Computed values

- InGe₂Se in P3m1, #156, carriers: electrons: HSE06 electron mass in HSE06, in the lightest direction 0.07 mₑ, electron mass in HSE06, in the heaviest direction 0.08 mₑ, assured density-of-states mass of the electrons in HSE06 0.07 mₑ, complexity factor of the electrons in HSE06 0.9, assured complexity factor of the electrons in HSE06 0.9, least vertical distance from the electrons' band to the next, near its edge, in HSE06 0.37 eV
- ZnMgGeO₄ in P4₁22, #91, carriers: electrons: HSE06 electron mass in HSE06, in the lightest direction 0.32 mₑ, electron mass in HSE06, in the heaviest direction 0.33 mₑ, density-of-states mass of the electrons in HSE06 0.32 mₑ, assured density-of-states mass of the electrons in HSE06 0.32 mₑ, complexity factor of the electrons in HSE06 1, assured complexity factor of the electrons in HSE06 1
- AgMgP in F-43m, #216, carriers: electrons: HSE06 electron mass in HSE06, in the lightest direction 0.09 mₑ, electron mass in HSE06, in the heaviest direction 0.09 mₑ, assured density-of-states mass of the electrons in HSE06 0.08 mₑ, complexity factor of the electrons in HSE06 0.9, assured complexity factor of the electrons in HSE06 0.9, least vertical distance from the electrons' band to the next, near its edge, in HSE06 2.92 eV
- Sn₆I₅Cl₇ in Pmn2₁, #31, carriers: electrons: HSE06 electron mass in HSE06, in the lightest direction 0.29 mₑ, electron mass in HSE06, in the heaviest direction 2.68 mₑ, assured density-of-states mass of the electrons in HSE06 1.50 mₑ, complexity factor of the electrons in HSE06 4, assured complexity factor of the electrons in HSE06 4, least vertical distance from the electrons' band to the next, near its edge, in HSE06 0.00 eV
- Ga₂CaSi₂As₄ in R-3m, #166, carriers: electrons: HSE06 electron mass in HSE06, in the lightest direction 0.28 mₑ, electron mass in HSE06, in the heaviest direction 0.30 mₑ, assured density-of-states mass of the electrons in HSE06 0.65 mₑ, complexity factor of the electrons in HSE06 3.3, assured complexity factor of the electrons in HSE06 3.3, least vertical distance from the electrons' band to the next, near its edge, in HSE06 0.32 eV
- ScBiO₃ in R-3, #148, carriers: electrons: HSE06 electron mass in HSE06, in the lightest direction 0.43 mₑ, electron mass in HSE06, in the heaviest direction 2.78 mₑ, assured density-of-states mass of the electrons in HSE06 1.53 mₑ, complexity factor of the electrons in HSE06 2, assured complexity factor of the electrons in HSE06 2, least vertical distance from the electrons' band to the next, near its edge, in HSE06 1.41 eV
- Sn₂HfS₄ in Pnma, #62, carriers: electrons: HSE06 electron mass in HSE06, in the lightest direction 0.23 mₑ, electron mass in HSE06, in the heaviest direction 10.27 mₑ, assured density-of-states mass of the electrons in HSE06 2.36 mₑ, complexity factor of the electrons in HSE06 6.7, assured complexity factor of the electrons in HSE06 6.7, least vertical distance from the electrons' band to the next, near its edge, in HSE06 0.00 eV
- PbSe in I4₁/amd, #141, carriers: electrons: HSE06 electron mass in HSE06, in the lightest direction 0.17 mₑ, electron mass in HSE06, in the heaviest direction 1.06 mₑ, assured density-of-states mass of the electrons in HSE06 0.61 mₑ, complexity factor of the electrons in HSE06 4.3, assured complexity factor of the electrons in HSE06 4.3, least vertical distance from the electrons' band to the next, near its edge, in HSE06 0.07 eV
- GeSe in C2/m, #12, carriers: electrons: HSE06 electron mass in HSE06, in the lightest direction 0.12 mₑ, electron mass in HSE06, in the heaviest direction 2.56 mₑ, assured density-of-states mass of the electrons in HSE06 0.42 mₑ, complexity factor of the electrons in HSE06 3.6, assured complexity factor of the electrons in HSE06 3.6, least vertical distance from the electrons' band to the next, near its edge, in HSE06 0.49 eV
- BiLiSe₂ in P4₁2₁2, #92, carriers: electrons: HSE06 electron mass in HSE06, in the lightest direction 0.11 mₑ, electron mass in HSE06, in the heaviest direction 1.47 mₑ, density-of-states mass of the electrons in HSE06 0.86 mₑ, assured density-of-states mass of the electrons in HSE06 0.86 mₑ, complexity factor of the electrons in HSE06 12.1, assured complexity factor of the electrons in HSE06 12.1
- Mg₃As₂ in Fdd2, #43, carriers: both: HSE06 electron mass in HSE06, in the lightest direction 0.30 mₑ, electron mass in HSE06, in the heaviest direction 0.90 mₑ, assured density-of-states mass of the electrons in HSE06 0.45 mₑ, complexity factor of the electrons in HSE06 1.1, assured complexity factor of the electrons in HSE06 1.1, least vertical distance from the electrons' band to the next, near its edge, in HSE06 0.23 eV